Simulation summary

| crystal | case | functional | remark | result |
|---|---|---|---|---|
| V_O + 2 H near the a-HfO2/a-Al2O3 interface | 0.1 Å into the a-Al2O3 from interface 1 | HSE06 | one site in one model; the defect moves or rebonds away from this site; a lower structure may be missing; a nearby site is lower; a lower state of another sort isn't counted; not checked against measurements | binding energy of 2 H relative to free atoms (positive = bound), in charge state +2 before and after 3.27 eV |
| near-interface O vacancy complexed with 2 H atoms at Al2O3/GaN(0001) | 4.8 Å from the Ga-face GaN (0001) interface (interface 1) into the amorphous Al2O3 | HSE06 | one site in one model; a lower state of another sort isn't counted; a lower structure may be missing; not checked against measurements | binding energy of 2 H relative to free atoms (positive = bound), in charge state +2 before and after 5.99 eV; E_b relative to 2 isolated H atoms (E_b > 0 if bound), E_F at midgap of GaN 5.99 eV |